Sr3Ba3As2PBr3 (space group Cm) (+3.6% biaxial strain in (010), no Poisson relaxation) was studied in r²SCAN, where its average nearest-neighbour interatomic distance equals 3.218 Å, its minimum first-shell coordination distance d_min of Ba equals 3.195 Å and its maximum first-shell bond length around barium equals 3.660 Å.
Within r²SCAN, GaInCu2Se4 (space group I-4) (under uniaxial strain of +2% in the [110] direction, other dimensions fixed) is found to have an average nearest-neighbour interatomic distance of 2.455 Å, a minimum first-shell coordination distance d_min of Ga of 2.450 Å and a maximum first-shell bond length around gallium of 2.459 Å.
HgAg2GeSSe3 (space group Cm) (+1% biaxial strain in (001), no Poisson relaxation) was studied in r²SCAN, where its average nearest-neighbour interatomic distance equals 2.424 Å, its minimum first-shell coordination distance d_min of Ag equals 2.511 Å and its maximum first-shell bond length around silver equals 2.685 Å.
Zn2BeCdS4 (space group P3m1) (applied [1-100]–[0001] shear of +2.25%) was studied in r²SCAN, where its average nearest-neighbour interatomic distance equals 2.272 Å, its minimum first-shell coordination distance d_min of Zn equals 2.306 Å and its maximum first-shell bond length around zinc equals 2.334 Å.
Within r2SCAN+D3(BJ), GaTe (space group R-3m) (+1.5% uniaxial strain along [11-20], other dimensions held) is found to have an average nearest-neighbour interatomic distance of 2.543 Å, a minimum first-shell coordination distance d_min of Te of 2.669 Å and a maximum first-shell bond length around tellurium of 2.680 Å.